First-principles data

[r²SCAN+rVV10] (110)-oriented As1 Au2 Sb1 Te2 surface [Cc]: surface energy = 0.4 J/m2
[r²SCAN+rVV10] Ca2ZnC6 [P-3m1], (0001) surface: surface energy = 0.6 J/m2
[DFT (r2SCAN)] Li13Cr3Mn2Si10HF10 [P4/mmm], (112) surface, no spin (remark: perhaps lowered by a distortion): surface energy = 1.0 J/m2
[DFT (r2SCAN)] (10-1)-oriented Ga1 Ir1 Pt1 S2 Te1 surface [P21]: surface energy = 0.8 J/m2
[DFT (r2SCAN)] (11-20)-oriented Al2 O3 surface [R3m]: surface energy = 1.7 J/m2; vs observed: Al2 O3 (phase not stated): mean surface energy 0.905 J/m² (face)
[r²SCAN+rVV10] (001)-oriented Al1 As3 In3 Li1 Se2 surface [Imm2] (remark: may be polar): surface energy = 1.0 J/m2
[DFT (r2SCAN)] (11-1)-oriented Cs2 Ga1 O1 Rb1 S2 surface [P21/c]: surface energy = 0.2 J/m2
[r²SCAN+rVV10] Cu3GeS4 [I-42m], (213) surface: surface energy = 0.8 J/m2
[r²SCAN+rVV10] (201)-oriented B5 Ge1 Si1 surface [C2]: surface energy = 2.6 J/m2
[DFT (r2SCAN)] ZnGa2SnN4 [Pc], (230) surface: surface energy = 1.7 J/m2
[DFT (r2SCAN)] (0001)-oriented Be1 S1 Si2 surface [R3m] (remark: may be polar): surface energy = 1.1 J/m2
[r²SCAN+rVV10] (213)-oriented Cu2 Hg1 Sn1 Te4 surface [I-4]: surface energy = 0.5 J/m2